First-principles data

Crystal, Space group, Method, Remark, Formation enthalpy [eV atom⁻¹]
LaAu2Zn2B, P4/mmm, AM05, -, -0.2
Zr2Ag3Ge, Pmm2, hybrid DFT (HSE06), -, -0.2
Ni1 Si1 Ti1, P4/nmm, SCAN, -, -0.8
As1 Co5, Cmmm, hybrid DFT (HSE06), doubtful: the cell isn't fully relaxed, -0.1
Sr2SiGeN4, I-4, AM05, doubtful: it includes the strain energy of another functional's geometry, -0.9
Ag2 Ba1 Sb2 Sr1, P-3m1, DFT (PBEsol), -, -0.8
CdIn5, P4/mmm, hybrid DFT (HSE06), -, 0.0
Al1 Cu1 Ga1, F-43m, hybrid DFT (HSE06), doubtful: it includes the strain energy of another functional's geometry, -0.1